- W₃Te₂Se₄ (space group C2/m), (100) slab: r²SCAN+rVV10 surface energy σ 0.2 J/m^2
- GeSi₃O (space group P3): DFT (r2SCAN) bulk elastic modulus 79 GPa
- SrSi₇P₁₀ (space group P1): the study of doping limits (r²SCAN, against HSE06's band edges) depth of the n-type pinning level below the bottom of the conduction band -0.50 eV, p-type doping limit above the VBM 0.34 eV
- HfAl2 (space group Fd-3m): DFT (r2SCAN) average volume per atom 17 A^3/atom
- Co7Pt (space group Fm-3m): DFT (r2SCAN) maximum local magnetic moment 2.04 μ_B, spontaneous magnetization 1.74 T, spin polarization ratio at the Fermi energy (absolute value) 68 %, E(lowest non-FM order) − E(FM) 128 meV per magnetic atom
- Ta₃IrGe₂C (space group Fd-3m): DFT (PBEsol) bulk elastic modulus 248 GPa
- La₄Ga₂O₉ cuspidine: hybrid DFT (HSE06) theoretical minimum vertical gap between the valence and conduction bands 5.37 eV, ρ_calc 5.70 g cm⁻³, formation energy ΔE_cp relative to the most competing phases -20 meV atom⁻¹
- Mg₄NiRh₆As₆ (space group I-4m2): DFT (r2SCAN) shear elastic modulus 68 GPa, Young modulus 176 GPa